a-Al2Zn2O5/GaN by r2SCAN (remark: a learned potential made the glass) → insulator density 3.77 g/cm³, insulator's optical permittivity 2.98
a-Be2Ta2O7/GaN by r2SCAN (remark: a learned potential made the glass) → insulator density 5.76 g/cm³, insulator's optical permittivity 3.47
a-Al0.9In0.1O1.5/4H-SiC by r2SCAN (remark: a learned potential made the glass) → insulator density 3.33 g/cm³, insulator's optical permittivity 2.79
amorphous Hf2P2O9 on GaN by r2SCAN (remark: a learned potential made the glass) → insulator density 4.50 g/cm³, insulator's optical permittivity 2.61
a-Ba0.8Sc0.2O1.1/4H-SiC by r2SCAN (remark: a learned potential made the glass) → insulator density 4.83 g/cm³, insulator's optical permittivity 3.54
amorphous Al0.9Y0.1O1.09N0.27 on 4H-SiC by r2SCAN (remark: a learned potential made the glass) → insulator density 3.22 g/cm³, insulator's optical permittivity 3.10
a-AlN/GaN by r2SCAN (remark: a learned potential made the glass) → insulator density 2.82 g/cm³, insulator's optical permittivity 4.18
a-Sc0.7Y0.3O0.91N0.39/4H-SiC by r2SCAN (remark: a learned potential made the glass) → insulator density 4.07 g/cm³, insulator's optical permittivity 4.84